| Compound | Space group | Case | Theory | Remark | Result | experiment |
|---|---|---|---|---|---|---|
| indium sulfide | No. 109 | - | DFT (r2SCAN) | - | computed lowest direct band-gap energy E_dir 2.290 eV | In2S3 (β, I41/amd): smallest direct gap = 2.03 eV (300 K, optical) |
| Rb2NaGaI4 | No. 10 | at 4 gigapascals | r2SCAN+SOC | - | computed lowest direct band-gap energy E_dir 3.157 eV | - |
| InAl3Ga2N6 | No. 8 | - | DFT (PBEsol) | - | computed lowest direct band-gap energy E_dir 2.408 eV | - |
| cesium nitrite | No. 38 | - | LAK | - | computed lowest direct band-gap energy E_dir 2.971 eV | - |
| Rb2PdF3Br | Amm2 | on the lattice of K2PdF3Br | hybrid DFT (HSE06) | - | computed lowest direct band-gap energy E_dir 2.762 eV | - |
| Ga5AlP2As4 | No. 146 | under uniaxial strain of +2.4% in the [1-100] direction | hybrid DFT (HSE06) | - | computed lowest direct band-gap energy E_dir 1.407 eV; strain energy 4.904 meV atom⁻¹; σ (uniaxial, tension positive) 2.931 GPa | - |
| full-Heusler Ba2AuSb | - | - | DFT (PBEsol) | - | computed lowest direct band-gap energy E_dir 0.831 eV | - |
| FrCs4HBr4 | No. 87 | under uniaxial strain of +1.5% in the [100] direction | DD-r2SCANH+SOC | - | computed lowest direct band-gap energy E_dir 5.856 eV | - |
| W2Mo2S7Se | P3m1 | -1.5% biaxial strain in the (0001) plane | SCAN+rVV10 | - | computed lowest direct band-gap energy E_dir 1.551 eV | - |
| WMo2Se2Te4 | P-6m2 | -3% biaxial strain in the (0001) plane | DFT (r2SCAN) | - | computed lowest direct band-gap energy E_dir 0.999 eV | - |
| Pb5SSe4 | R3m | on the lattice of Hg5SSe4 | hybrid DFT (HSE06) | - | computed lowest direct band-gap energy E_dir 0.717 eV | - |
| ordered Cd0.6Hg0.4Se | No. 119 | - | HSE12 | - | computed lowest direct band-gap energy E_dir 0.991 eV | - |
| ordered CuAlSTe0.5Se0.5 | No. 1 | - | B3PW91 | - | computed lowest direct band-gap energy E_dir 2.655 eV | - |
| CsRbGeBr4 | No. 107 | (110)-plane biaxial strain: +2%, cell clamped out of plane | hybrid DFT (HSE06) | - | computed lowest direct band-gap energy E_dir 1.807 eV | - |
| KTl2TaO4 | No. 8 | -1.5% (001) biaxial strain | DD-RSH-CAM | - | computed lowest direct band-gap energy E_dir 4.905 eV | - |
| ordered Mg0.75Zn0.25O | No. 65 | +2.4% (001) biaxial strain | MS1 | - | computed lowest direct band-gap energy E_dir 3.589 eV | - |
| ordered NaMg0.5Hg0.5F3 | No. 146 | - | hybrid DFT (HSE06) | - | computed lowest direct band-gap energy E_dir 5.092 eV | - |
| GaTaO4 | Cmmm | +2% uniaxial strain along [100] | hybrid DFT (HSE06) | - | computed lowest direct band-gap energy E_dir 3.473 eV | - |
| ordered In0.25Ga0.5Al0.25As | No. 8 | constrained to the InGa2AlP4 lattice | hybrid DFT (HSE06) | - | computed lowest direct band-gap energy E_dir 2.056 eV | - |
| CsInBr2 | No. 166 | - | r2SCAN+rVV10+SOC | - | computed lowest direct band-gap energy E_dir 3.021 eV | - |
| NaLaTe2 | No. 164 | - | GW (G₀W₀@r2SCAN) | - | computed lowest direct band-gap energy E_dir 2.893 eV | - |
| KPF6 | Fm-3m | - | hybrid DFT (HSE06) | - | computed lowest direct band-gap energy E_dir 9.457 eV | - |
| NbVO5 | No. 129 | at 3 gigapascals | TASK | - | computed lowest direct band-gap energy E_dir 2.552 eV | - |
| CdAgGaSe2S | No. 1 | constrained to the MgAgGaSe2S lattice | DFT (r2SCAN) | - | computed lowest direct band-gap energy E_dir 0.635 eV | - |
| CsKPdCl4 | No. 47 | +1.5% (001) biaxial strain | hybrid DFT (HSE06) | - | computed lowest direct band-gap energy E_dir 3.264 eV | - |
| CaIn2S4 | Cccm | on the lattice of CaGa2S4 | DFT (PBEsol) | - | computed lowest direct band-gap energy E_dir 2.006 eV | unstrained CaIn2S4 (Fd-3m): optical gap = 2.03 eV (powder, direct, hydrothermal microspheres, UV-Vis DRS Tauc plot) |
| ordered PtS0.5Se0.5 | No. 115 | under uniaxial strain of -3% in the [110] direction | r2SCANh | - | computed lowest direct band-gap energy E_dir 1.206 eV | - |
| HfFeIrIn | No. 216 | (110)-plane biaxial strain: +2.4%, cell clamped out of plane | hybrid DFT (HSE06) | doubtful | computed lowest direct band-gap energy E_dir 0.651 eV | - |
| ZnAlNO | No. 26 | - | DFT (r2SCAN) | - | computed lowest direct band-gap energy E_dir 2.895 eV | - |
| Ga3Al4P6As | No. 160 | constrained to the Ga3Al4P6Sb lattice | hybrid DFT (HSE06) | - | computed lowest direct band-gap energy E_dir 2.238 eV | - |
| rhombohedral aluminum carbide | - | (10-10)-plane biaxial strain: -3%, cell clamped out of plane | TASK | - | computed lowest direct band-gap energy E_dir 2.541 eV | - |
| ordered CdSe0.5Te0.5 | No. 160 | uniaxial ε_[0001] = +2%, ε_⊥ = 0 | TASK | - | computed lowest direct band-gap energy E_dir 1.373 eV | - |